Y2In2Sc4Al3GaN12 (space group C2, monoclinic) by DFT (PBE) => D_calc 5.425 g/cm3, average nearest-neighbor distance 2.137 Å, lattice parameter a 10.51 Å, b 9.534 Å, c 5.597 Å, angle between the a and c axes of the conventional cell 98.31 °
PdCoNi5AgIn4 (space group Pmm2, orthorhombic) by DFT (PBE) => D_calc 8.371 g/cm3, average nearest-neighbor distance 2.571 Å, lattice parameter a 4.439 Å, b 5.158 Å, c 8.889 Å, average nearest-neighbor distance around Ni (CN = 10) 2.607 Å